wurtzite zinc monoxide (10-10) (P63mc), 5.6-Å-thick slab by PW91 -> calculated electronic band gap 1.4 eV; vs observed: bulk ZnO (wurtzite, P63mc): band gap = 3.37 eV
TiNb2Al9 (C2/m) by r2SCAN+rVV10 (remark: doubtful: it includes the strain energy of another functional's geometry) -> heat of formation -0.5 eV per atom
CdFeO2 (R-3m) by DFT-PBE -> unit-cell edge length a 3.134 Å, lattice constant c 16.74 Å
AlGaP2 (P-4m2) by DFT-PBEsol -> volumetric mass density 3.246 g cm⁻³, avg. NN distance r_NN 2.361 Å, average nearest-neighbor distance around Al (CN = 4) 2.363 Å, average nearest-neighbor distance around Ga (CN = 4) 2.361 Å
Ru2PAs (Pmn21), (010) surface, 11.2 Å film by PW91 -> electron work function 4.6 eV
ScGe2SbSe5 (P3m1), sheet, 1 layer by DFT (LDA) -> energy of cleavage 0.4 J/m2
NbBiCl (P3m1), sheet, 1 layer thick by PET-OMat-S (machine-learned potential) (remark: doubtful: it includes the strain energy of another functional's geometry) -> heat of formation -0.5 eV per atom
matlockite-type SrFBr, Br-site S (S_Br), 1 out of 8 by DFT-PBEsol -> M_tot per cell 1 Bohr magnetons, largest on-site spin moment 0.697 Bohr magnetons
titanium monosilicide (Pnma), Si-site Zn (Zn_Si), +2.4% equibiaxial strain parallel to (100), Zn doping level 6.25% by DFT-PBE -> DOS within ~0.4 eV of E_F 0.478 states/eV per atom
ordered Al0.5In0.25Ga0.25Se, sheet by AM05 (remark: doubtful) -> VBM depth below vacuum 5.8 eV
ordered InSbTe1.5Se1.5, sheet by LAK -> calculated electronic band gap 0.5 eV
SrHfC3N6 (R3), Sr-site La (La_Sr), 1 out of 4 by DFT-PBEsol -> substitution energy 1.0 eV
MnFe3F8 (Cmmm), neutral Fe vacancy (site 1 of 2), 24-atom cell, from the pure elements by DFT-PBEsol (remark: not the ground state; doubtful) -> E_f -0.9 eV
rock-salt germanium carbide (Fm-3m), C-site B (B_C), 1 out of 16 by DFT (r2SCAN) -> unit-cell edge length a 4.363 Å, avg. dopant–NN distance (6 neighbors) 2.229 Å, ΔV_atom/V_atom 1.307 %
MgZnSiO4 (Imma), Sb substituting for Mg, 1 in 4 by DFT-PBEsol -> M_tot per cell 0.999 Bohr magnetons, largest on-site spin moment 0.254 Bohr magnetons
Zn2SeS (Pmn21), (100) surface, 7.8 Å film by PBE+U -> E_vac − E_CBM 3.4 eV
GdCo3B2 (P6/mmm), C substituting for B, 8.33% C by DFT (LDA) -> unit-cell edge length a 4.922 Å, lattice constant c 2.932 Å, avg. dopant–NN distance (6 neighbors) 1.975 Å, ΔV_atom/V_atom -0.413 %
alpha-quartz SiO2 (P3221), N substituting for O, 1 in 18 by DFT (r2SCAN) -> M_tot per cell 1 Bohr magnetons, largest on-site spin moment 0.582 Bohr magnetons
PdSbSe (001) (P213), 9.5-Å-thick slab by DFT-PBE -> DOS within ~0.2 eV of E_F 0.417 states/eV per atom
ordered Sn0.5Si0.5O2 (110) (C2221), 10.2-Å-thick slab by DFT-PBE -> VBM depth below vacuum 8.6 eV
ordered In0.5Ga0.5Se (P3m1), sheet, 3-layer by PBEsol+D3 (remark: doubtful) -> VBM depth below vacuum 5.1 eV
LiAgBa2F6 (Fm-3m) by DFT-PBE -> highest zone-center phonon frequency of the computed cell 451.6 cm⁻¹
boron nitride (110) (F-43m), 6.4-Å-thick slab by revTPSS -> VBM depth below vacuum 6.6 eV
c-boron monoarsenide, neutral B-on-As antisite defect (B_As), 32-atom cell, As-rich growth conditions by DFT-PBE -> E_f 2.5 eV